First-principles data

Crystal; Method; Remark; log10 of the forward rate coefficient in s⁻¹ at 200 °C; log10 of the forward rate coefficient in s⁻¹ at 300 °C; log10 of the forward rate coefficient in s⁻¹ at 400 °C; log10(k_rev/s⁻¹) at 300 °C, per site at unit coverages; log10 of the probability of reaction per surface impingement from the gas at 300 °C
cyclo[C(CH2CH3)CH2CH2CH2CH]* → cyclo[C(CH2CH3)CH2CH2CHCH]* + H* on the Si-terminated (111) surface of NiSi2; harmonic transition-state theory on optB88-vdW//rev-vdW-DF2; the same calculation in rev-vdW-DF2 missed its lab check on barriers; 4.7; 6.3; 7.5; 4.4; -2.5
the reaction SiF3N(CH3)2* → N(CH3)2* + SiF3* on Si-terminated C54-TiSi2(111); harmonic transition-state theory on r2SCAN+rVV10//rev-vdW-DF2; "the same calculation in rev-vdW-DF2 missed its lab check on barriers; the barrier may be too low, as DFT didn't follow the whole path; DFT didn't follow the whole path"; 4.5; 5.7; 6.6; 4.0; -6.9